Computed values

Within r2SCAN on HSE06 geometries, an Y–C defect pair (Y_Zr–C_O) in monoclinic ZrO2 (charge 0, spin 1/2, on the O site with 3 Zr at a mean 2.09 Å, about C1 symmetry, nucleus: Zr with 7 O at 2.07 to 2.26 Å, 3.12 Å from the atom with the most spin) (remark: the isotropic part lacks core polarization; in a test radical the isotropic part was over 25% off the all-electron value) is found to have an axial ⁹¹Zr hyperfine coupling b (A∥ = a + 2b) of -0.98 MHz.

A W–La defect pair (W_Hf–La_Zr) in ordered Hf0.5Zr0.5O2 (#7) (polar orthorhombic phase, Hf and Zr in alternate (001) planes, charge -3, spin 1, about C1 symmetry, nucleus: Zr with 7 O at 2.06 to 2.22 Å, 3.46 Å from the atom with the most spin) was studied in HSE06 (remark: hardly checked against measurements for such a metal; the isotropic part lacks core polarization), where its axial ⁹¹Zr hyperfine coupling b (A∥ = a + 2b) equals -0.46 MHz.